Computed values

Compound  Space group  System  Theory  Remark  Result  expt.
La4AgCrO8  Cmmm, No. 65  -  PBE+U  -  highest spin moment of any atom 2.890 Bohr magnetons  -
MnBr2  P-3m1  -  LDA (VWN)  not the ground state  highest spin moment of any atom 4.473 Bohr magnetons  ordered moment = 5 μB (CdI2 type, for Mn)
Sr2GaMnO5F  Pmmm, No. 47  -  HSE06  not the ground state  highest spin moment of any atom 2.529 Bohr magnetons  -
HfTi2VO8  Pmmm, No. 47  +3.6% shear strain between [010] and [001]  PBE  -  highest spin moment of any atom 0.829 Bohr magnetons; E_strained − E_unstrained 1.985 meV per atom; tangential stress 1.605 GPa  -
NiZnO2  P1, No. 1  -  HSE06  -  highest spin moment of any atom 1.671 Bohr magnetons  -
MnCo2B2O6  Pnnm, No. 58  -  r²SCAN  -  highest spin moment of any atom 4.530 Bohr magnetons  -
Ca5TiMn4O15  Pmm2  -  r²SCAN  -  highest spin moment of any atom 2.780 Bohr magnetons  -
Zn3NiBr8  -  sheet  PBEsol  -  highest spin moment of any atom 1.348 Bohr magnetons  -
NiIBr  -  2D slab, +1% biaxial strain in its plane  r²SCAN  -  highest spin moment of any atom 1.466 Bohr magnetons  -
Cu2Cr3GaO8  R-3m, No. 166  -  PBE+U  -  highest spin moment of any atom 2.930 Bohr magnetons  -
ScBi2FeO6  R3  -2.4% biaxial strain in the (0001) plane  PBEsol  -  highest spin moment of any atom 3.934 Bohr magnetons; E_strained − E_unstrained 14.49 meV per atom; direction-averaged in-plane stress σ_ip (positive for tension) -7.354 GPa  -
lithium niobate-type TiFeO3  -  -  rVV10+U  -  highest spin moment of any atom 3.758 Bohr magnetons  TiFeO3 (R-3): ordered moment = 4 μB (for Fe, approximate, neutron diffraction)
tetragonal perovskite PbVO3  -  spins alternating (110) planes  PBE+D3(BJ)  -  highest spin moment of any atom 0.913 Bohr magnetons  -
AlBiFe2O6  R3, No. 146  on the lattice of TiBiFe2O6  PBEsol  -  highest spin moment of any atom 3.949 Bohr magnetons  -
TiTaO4  P-421m, No. 113  -1.5% biaxial strain in the (001) plane  r²SCAN  -  highest spin moment of any atom 0.808 Bohr magnetons; E_strained − E_unstrained 6.203 meV per atom; direction-averaged in-plane stress σ_ip (positive for tension) -5.662 GPa  -
Zn2MnAs2O9  I4cm, No. 108  -  PBE+U  -  highest spin moment of any atom 3.560 Bohr magnetons  -